{"compound": "InGaZnO4 (amorphous)", "system": "O atom (bonded to 1 In, 2 Ga and 1 Zn; 2.64 Å from the defect) at an O vacancy holding two H (charge 0; as two H on metals; the missing O was bonded to 2 Ga and 1 Zn; nearest metals Ga at 1.7 Å, Ga at 1.9 Å, Zn at 2.0 Å, Zn at 3.8 Å and In at 3.9 Å)", "method": "r²SCAN", "remark": "not checked against measurements; a learned potential made the glass; with the core hole its sign may differ", "initial-state contribution to the O 1s binding energy shift from the average over O atoms in the defect-free film [eV]": 0.48, "change in the atom's initial-state O 1s binding energy on introducing the defect [eV]": -0.04}
{"compound": "amorphous phase of In-Ga-Zn-O with 2:1:1 cation stoichiometry", "system": "O atom (bonded to 2 In, 1 Ga and 1 Zn; 2.59 Å from the defect) at an O vacancy holding two H (charge 0; as two H on metals; the missing O was bonded to 2 In and 2 Zn; nearest metals Zn at 2.0 Å, In at 2.1 Å, In at 2.2 Å, Zn at 2.5 Å and Zn at 3.4 Å)", "method": "r²SCAN", "remark": "not checked against measurements; a learned potential made the glass; with the core hole its sign may differ", "initial-state contribution to the O 1s binding energy shift from the average over O atoms in the defect-free film [eV]": 0.16, "change in the atom's initial-state O 1s binding energy on introducing the defect [eV]": -0.22}
{"compound": "amorphous ternary oxide containing gallium and zinc in a mole ratio of 1 to 5", "system": "O atom (bonded to 1 Ga and 3 Zn; 3.07 Å from the defect) at interstitial H (charge -1; as H on metal; nearest metals Zn at 1.6 Å, Zn at 1.8 Å, Zn at 2.6 Å, Ga at 2.9 Å and Zn at 3.2 Å)", "method": "r²SCAN", "remark": "not checked against measurements; a learned potential made the glass; usually not the lowest form at this charge; without the cell's charged background, about 0.2 eV higher per unit of positive charge; with the core hole its sign may differ", "initial-state contribution to the O 1s binding energy shift from the average over O atoms in the defect-free film [eV]": 0.22, "change in the atom's initial-state O 1s binding energy on introducing the defect [eV]": -0.21}
{"compound": "amorphous phase of In-Ga-Zn-O with 1:3:2 cation stoichiometry", "system": "O atom (bonded to 2 Ga and 1 Zn; 3.52 Å from the defect) at an O vacancy (charge +2; the missing O was bonded to 1 In, 1 Ga and 1 Zn; nearest metals In at 2.2 Å, Ga at 2.5 Å, Zn at 2.7 Å, Zn at 3.0 Å and Ga at 3.8 Å)", "method": "r²SCAN", "remark": "not checked against measurements; a learned potential made the glass; includes a lasting rearrangement of the glass; without the cell's charged background, about 0.2 eV higher per unit of positive charge; with the core hole its sign may differ", "initial-state contribution to the O 1s binding energy shift from the average over O atoms in the defect-free film [eV]": 0.22, "change in the atom's initial-state O 1s binding energy on introducing the defect [eV]": -0.19}
{"compound": "amorphous phase of In-Ga-Zn-O with 5:1:3 cation stoichiometry", "system": "O atom (bonded to 3 In and 1 Zn; 3.84 Å from the defect) at interstitial H (charge -1; as a hydroxyl; nearest metals Zn at 2.6 Å, In at 2.8 Å, In at 2.9 Å, In at 3.1 Å and In at 3.1 Å)", "method": "r²SCAN", "remark": "not checked against measurements; a learned potential made the glass; metals trap two of the electrons, and in HSE06 such forms are almost never as stable as charge +1; includes a lasting rearrangement of the glass; without the cell's charged background, about 0.2 eV higher per unit of positive charge; with the core hole its sign may differ", "initial-state contribution to the O 1s binding energy shift from the average over O atoms in the defect-free film [eV]": 0.22, "change in the atom's initial-state O 1s binding energy on introducing the defect [eV]": -0.20}